Computed values

Within r2SCAN+rVV10, Zr4Si3Sb5 in P-4m2 is found to have a magnetic moment of 0.00 μB per atom.